* monoclinic GeAsTe3 [P21/m]: r2SCAN+rVV10 bulk modulus 34 GPa
* Y2Cu2O2TeSe [P4mm]: r²SCAN bulk modulus 86 GPa
* Cu5AlGe [P4/mmm]: r²SCAN bulk modulus 131 GPa
* tetragonal Ru2TaSn [I4/mmm]: r²SCAN bulk modulus 245 GPa
* monoclinic C6H6OS4 [Cc]: r2SCAN+rVV10 bulk modulus 12 GPa
* triclinic CrTi6O12 [P-1]: r2SCAN+U bulk modulus 208 GPa
* tetragonal GdNpO4 [P4/mmm]: r²SCAN bulk modulus 203 GPa
* Dy3InN [Pm-3m]: r²SCAN bulk modulus 96 GPa
* tetragonal LiCa2AuN2 [P42/mnm]: r²SCAN bulk modulus 81 GPa
* orthorhombic V9Cu [Cmmm]: r²SCAN bulk modulus 189 GPa
* Y2MnScS6 [P21/c]: r²SCAN bulk modulus 80 GPa
* tetragonal Y2Ir3CuAl4 [P-4m2]: r²SCAN bulk modulus 136 GPa
* rhombohedral Zr3NbAl8 [R3m]: r²SCAN bulk modulus 128 GPa
* Ti3VSe6 [R-3]: r²SCAN bulk modulus 57 GPa
* triclinic C14H7N4O12Rb [P-1]: r2SCAN+rVV10 bulk modulus 14 GPa
* monoclinic Bi3TiTaO9 [P21]: r²SCAN bulk modulus 78 GPa